1. CdMnO₂ (C2/m, No. 12), uniaxially strained by -0.8% along [100]: PBE+U (remark: doubtful) energy relative to the unstrained structure 0.371 meV/atom, uniaxial stress (tension positive) -1.314 GPa
2. PbZn₂PSb (P4mm, No. 99), in the unit cell of PbZn₂PAs: PBE mean nearest-neighbor separation 2.684 Å, mean distance d_avg of the 4 nearest atoms from the Sb site 2.627 Å
3. MgFe₂O₄ (magnesium ferrite) (I4₁/amd, No. 141): PBEsol volumetric mass density 4.494 g cm⁻³, mean nearest-neighbor separation 1.981 Å, lattice parameter a 5.858 Å, lattice parameter c 8.612 Å, mean distance d_avg of the 4 nearest atoms from the Mg site 1.979 Å [experimental value: MgFe2O4 (cubic, Fd-3m): density = 4.52 g/cm³]
4. CoAu2Cu3 (P2/m): PBE V/N 13.9 Å³ per atom
5. Pb3S2Se (Immm), -0.75% uniaxial strain along [100]: optB88-vdW lowest optical phonon frequency at Γ (imaginary shown as negative) -25.42 1/cm
6. Li₂TaNbO₆ (R3, No. 146), at p = 4 GPa: WC V/N 10.2 Å³ per atom
7. Ge3Si3N8 (Pm), +1.5% uniaxial strain along [100], other dimensions held: LDA computed E_gap 3.25 eV
8. L12 NiPt3 (Pm-3m): SevenNet-0 (machine-learned potential) lowest optical phonon frequency at Γ (imaginary shown as negative) 81.78 1/cm
9. YAgSi (P-62m): r²SCAN (remark: doubtful) density of electronic states g(E) within roughly 0.2 eV on either side of the Fermi level 0.129 states/eV per atom
10. Mg4LaNi (P-62m): PBE ΔHf -0.15 eV per atom
11. C (carbon), sheet, +2% in-plane uniaxial strain perpendicular to the shortest lattice vector: PET-MAD-S 1.6 (machine-learned potential) lowest optical phonon frequency at Γ (imaginary shown as negative) 812.3 1/cm
12. AgCu5Sn2 (Pm): PBE density of electronic states g(E) within roughly 0.2 eV on either side of the Fermi level 0.264 states/eV per atom